DFT results

Pt2AgZn3 (space group P4/mmm)
functional: r2SCAN
absorption cross section per unit volume of a small sphere in water from 400 to 700 nm: 23 μm²/μm³
absorption cross section per unit volume of a small sphere in water from 700 to 1350 nm: 4.3 μm²/μm³

RhSiTe (space group P2_1/c)
functional: r²SCAN + SOC
SOC-induced valence-band spin splitting: 0.00 meV
α (VB spin splitting): 0.00 eV Å
conduction-band spin splitting: 0.00 meV
linear spin-splitting coefficient of the conduction band: 0.00 eV Å

Y6Sb2AsTe3 (space group C2/m)
functional: r²SCAN+rVV10
colour parameter L*: 60
color coordinate a*: -3
CIELAB b*: -7
C*ab: 7

KTlSn2Cl6 (space group C2/c)
functional: r²SCAN+rVV10
ΔE_hull: 33 meV atom⁻¹
atomisation energy per atom: 3.23 eV/atom
ρ: 3.96 g/cm3
formation energy E_f calculated with spin–orbit coupling (SOC): -1.398 eV/atom

Ca2RhIrZn (space group Imm2)
functional: r2SCAN
spontaneous magnetization: 0.064 T
spin polarisation P(EF): -24 %

Sr3MgZn2 (space group P4/mmm)
functional: r2SCAN
absorptive part of the interband relative permittivity at 0.5 eV: 74
absorptive part of the interband relative permittivity at 0.75 eV: 32
absorptive part of the interband relative permittivity at 1 eV: 16
absorptive part of the interband relative permittivity at 1.25 eV: 11
absorptive part of the interband relative permittivity at 1.5 eV: 12
absorptive part of the interband relative permittivity at 2 eV: 9.3

Sr3ZnO4 (space group Cmmm)
functional: r²SCAN + SOC
SOC-induced valence-band spin splitting: 0.00 meV
α (VB spin splitting): 0.00 eV Å
conduction-band spin splitting: 0.00 meV
linear spin-splitting coefficient of the conduction band: 0.00 eV Å

C24H16Mo3N4O9 (space group C2)
functional: r²SCAN+rVV10 shifted to the HSE06 gap
refractive index at 589 nm at 3° to the c axis: 1.74
b-axis refractive index at 589 nm: 2.12
refractive index at 589 nm nearly normal to the bc plane: 2.27

ScFeB2 (space group Pnma)
functional: r2SCAN
avg. Bader vol. (Sc): 9.7 Å³
avg. Bader vol. (Fe): 11.9 Å³
avg. Bader vol. (B): 9.6 Å³

Sc7BCl12 (space group R3)
functional: r2SCAN
electric field gradient Vzz at B: 0.019 ×10²¹ V/m²
quadrupole asymmetry parameter for boron: 0.00
magnitude of CQ(B): 0.019 MHz
highest pure quadrupole resonance frequency of boron: 0.009 MHz

Mg8In3Bi2 (space group Cmmm)
functional: r2SCAN
heat of formation: -0.1 eV/atom

CaPdAs2 (space group Cmcm)
functional: r2SCAN
remark: metallic, and in good metals electrons carry most of the heat
bulk-to-shear modulus ratio: 3.64
longitudinal sound velocity: 3.82 km/s
shear wave velocity: 1.72 km/s
average speed of sound: 1.93 km/s
Debye temperature TD: 208 K
glass limit of κ_lat: 0.53 W m-1 K-1